First-principles data

| Compound | Symmetry | Case | Method | Calculated band gap [eV] |
|---|---|---|---|---|
| Ag₄PdCa₅ | P4/mmm | +0.5% uniaxial strain along [100] | rev-vdW-DF2 | 0.00 |